With SevenNet-0 (machine-learned potential), we obtain for Ag substituting for Pt in MgPt2In in P4/mmm (1 in 16) a substitution energy of 0.97 eV.

With AM05, we obtain for the TaPt$_2$(110) surface in I4/mmm (11.9 Å slab) (remark: doubtful: it includes the strain energy of another functional's geometry) a surface energy of 2.22 J/m2.